First-principles data

Formula & Space group & Case & Method & Remark & Result \\
\hline
CsKSSe & P3m1, #156 & - & r2SCAN & - & elastic constant C44 9.84 GPa; Poisson's ratio (Hill average) 0.287; longitudinal speed of sound in a polycrystal 2.948 km/s; transverse speed of sound in a polycrystal 1.610 km/s; elastic Debye temperature 158.8 K \\
CaPdIn & P31m, #157 & neutral hydrogen interstitial defect (H$_{\mathrm{i}}$), 27-atom cell, from the pure elements & LDA & doubtful: it includes the strain energy of another functional's geometry & formation energy -0.50 eV \\
(100) La$_2$Ni$_2$Ga surface & Cmmm, #65 & 3.9 Å film & optB88-vdW & - & density of states within about 0.2 eV of the Fermi level 0.760 states/eV per atom \\
Ca2MgCu2 & P-3m1 & Al substituting for Mg, 1 in 6 & PBEsol & - & density of states within about 0.4 eV of the Fermi level 0.675 states/eV per atom \\